Ta_2 cluster on 1L-MoTe₂ (most stable structure located, not reacted with the substrate) was studied in HSE06+D3(BJ)//r2SCAN+rVV10 (remark: the same calculation in r2SCAN+rVV10 missed its lab check), where its binding energy per atom against free atoms (positive if bound) equals 3.64 eV. Within rev-vdW-DF2, a 2-atom Nb cluster on β-Si3N4(10-10) with 4.5 NH2 and 4.5 NH per nm² (lowest form found, unreacted with the surface) (remark: the same calculation in r2SCAN+rVV10 missed its lab check; may include a change of the surface itself; rests on an intact structure that is metastable against reacting with the surface; the program warned about an electronic state) is found to have a binding energy per atom against free atoms (positive if bound) of 3.64 eV. Within PBEsol, a 4-atom tin cluster adsorbed on the hydrogen-passivated 4H-SiC(0001) surface (one H per outermost Si) (most stable structure located, not reacted with the substrate) (remark: the same calculation in r2SCAN+rVV10 missed its lab check; the program warned about an electronic state) is found to have a binding energy per atom against free atoms (positive if bound) of 2.55 eV. the α-Al₂O₃(0001)-supported Nb_3 cluster (bare support) (most stable structure located, not reacted with the substrate) was studied in PBEsol (remark: the same calculation in r2SCAN+rVV10 missed its lab check; a much lower form may have been missed; the program warned about an electronic state; the heaped form may be barely stable, or a saddle), where its binding energy per atom against free atoms (positive if bound) equals 5.24 eV. a cluster of 6 tin atoms on an octahedrally coordinated (1T) PtSe₂ monolayer (most stable structure located, not reacted with the substrate) was studied in rev-vdW-DF2 (remark: the same calculation in r2SCAN+rVV10 missed its lab check; the program warned about an electronic state), where its binding energy per atom against free atoms (positive if bound) equals 2.81 eV. Within PBEsol, 2-atom platinum cluster on the (111) surface of rhodium (most stable structure located, not reacted with the substrate) (remark: the same calculation in r2SCAN+rVV10 missed its lab check; the program warned about an electronic state) is found to have a binding energy per atom against free atoms (positive if bound) of 5.46 eV. 5-atom tin cluster on the (111) surface of platinum (most stable structure located, not reacted with the substrate) was studied in PBEsol (remark: the same calculation in r2SCAN+rVV10 missed its lab check; the program warned about an electronic state), where its binding energy per atom against free atoms (positive if bound) equals 5.14 eV. Ru4 cluster adsorbed on clean GaN(10-10) (most stable structure located, not reacted with the substrate) was studied in HSE06+D3(BJ)//r2SCAN+rVV10 (remark: the same calculation in r2SCAN+rVV10 missed its lab check; a larger cell may hold a lower, longer shape; its magnetic state differs between methods), where its binding energy per atom against free atoms (positive if bound) equals 3.84 eV and its energy to split into adsorbed clusters of 2 and 2 atoms equals 0.71 eV. the Co_5 cluster supported on bare rutile TiO₂(110) (most stable structure located, not reacted with the substrate) was studied in r2SCAN+rVV10 (remark: this method missed its lab check; depends on the slab's thickness), where its binding energy per atom against free atoms (positive if bound) equals 3.34 eV. a 6-atom Re cluster on monolayer MoS2 (lowest form found, unreacted with the surface) was studied in HSE06+D3(BJ)//r2SCAN+rVV10 (remark: the same calculation in r2SCAN+rVV10 missed its lab check), where its binding energy per atom against free atoms (positive if bound) equals 4.40 eV. a cluster of 3 Sb atoms on adsorbate-free Ge(100) in the p(2×2) buckled-dimer reconstruction (most stable structure located, not reacted with the substrate) was studied in rev-vdW-DF2 (remark: the same calculation in r2SCAN+rVV10 missed its lab check), where its binding energy per atom against free atoms (positive if bound) equals 3.03 eV. Within rev-vdW-DF2, a 3-atom indium cluster adsorbed on the α-cristobalite SiO₂(101) surface bearing 2.4 trimethylsiloxy and 2.4 OH groups per nm² (most stable structure located, not reacted with the substrate) (remark: the same calculation in r2SCAN+rVV10 missed its lab check; may include a change of the surface itself; an atom lies within the surface) is found to have a binding energy per atom against free atoms (positive if bound) of 1.16 eV.